First-principles data

Compound & Functional & Remark & Result & expt. \\
\hline
Al(100)/BaS(100) & r²SCAN+rVV10 & - & shortest interatomic distance across the interface 2.46 Å; dipole-induced potential shift at the interface 1.97 eV & - \\
Fm-3m MgO(100) on Fd-3m C(111) & r²SCAN+rVV10 & - & work of separation 0.843 J m-2; shortest interatomic distance across the interface 1.48 Å; dipole-induced potential shift at the interface -2.08 eV & - \\
CdCl$_2$(0001)/PtS(101) heterojunction & r²SCAN+rVV10 with HSE06 band edges & - & valence band offset ΔE$_v$ (positive if lower in the substrate) -2.77 eV; conduction band offset ΔE$_c$ (positive if lower in the substrate) 0.524 eV & - \\
tetragonal BaTiO$_3$(100)/Rb$_2$HgO$_2$(001), lattice match 2 & r²SCAN+rVV10 & - & work of separation 0.705 J m-2; shortest interatomic distance across the interface 1.82 Å; dipole-induced potential shift at the interface 1.81 eV & - \\
Ti$_2$AlN(0001)/cubic ZnS(110) & r²SCAN+rVV10 & - & shortest interatomic distance across the interface 2.42 Å; dipole-induced potential shift at the interface 0.826 eV & - \\
Si(100)/tetragonal HfO$_2$(001) heterojunction & r²SCAN+rVV10 with HSE06 band edges & - & valence band offset ΔE$_v$ (positive if lower in the substrate) 4.28 eV; conduction band offset ΔE$_c$ (positive if lower in the substrate) -0.908 eV & the interface of Si with HfO2: valence band offset = 2.5 eV (Si's edge is the higher, film, internal photoemission), conduction band offset = 2 eV (in size, film, internal photoemission) \\
AgCl(110)/LaTaO$_4$(100) heterojunction & r²SCAN+rVV10 with HSE06 band edges & - & valence band offset ΔE$_v$ (positive if lower in the substrate) 1.60 eV; conduction band offset ΔE$_c$ (positive if lower in the substrate) -1.04 eV & - \\
a-Si$_{0.6}$Y$_{0.4}$O$_{1.54}$N$_{0.17}$ gate dielectric on 4H-SiC & r2SCAN & a learned potential made the glass & density of the dielectric 3.48 g/cm³; high-frequency dielectric constant of the insulator 2.92 & - \\